Computed values

Q: What does GGA-PBEsol give for MgCr4O8 (space group R-3m, #166)?
A: The largest spin moment on one atom is 2.640 μB.

Task: estimate the GGA-PBEsol result for B2 ScRu (space group Pm-3m) (-3% uniaxial strain along [110]) (remark: without LO-TO splitting).
Answer: top optical phonon 233 cm⁻¹

As measured, Ba0.5Sr0.5TiO3 (alloy, Pm-3m) has an optical gap of 3.2 eV (film, spin-coated at 8000 rpm on Si, annealed at 850 C, Tauc plot from reflectance).
Q: What does PBE0 give for ordered Ba0.5Sr0.5TiO3 (space group P4/mmm, #123)?
A: The calculated band gap is 3.88 eV.

Measurements on AgBr (Fm-3m) at ambient pressure find a band gap of 2.69 eV (single crystal, indirect).
Task: estimate the GFN1-xTB (tight binding) result for bromargyrite (AgBr) (pressure: 4 GPa).
Answer: calculated band gap 1.74 eV

Q: What does GGA-PBE give for GeRuSe4 (space group Cmmm, #65)?
A: The volume is 22.6 Å³ per atom.

Q: What does DFT-LDA give for Cs2Te (space group Fm-3m)?
A: The Poisson's ratio (Hill average) is 0.365, the longitudinal speed of sound in a polycrystal is 2.151 km/s, the transverse speed of sound in a polycrystal is 0.991 km/s and the elastic Debye temperature is 88.15 K.

Q: What does optB88-vdW give for Sr3Nb2S7 (space group C2/m)?
A: The density of states within about 0.4 eV of the Fermi level is 0.264 states/eV per atom.

Task: estimate the revPBE result for ordered W0.75Mo0.25S1.75Se0.25 (space group P3m1, #156) (remark: doubtful: it includes the strain energy of another functional's geometry).
Answer: energy of formation -0.81 eV per atom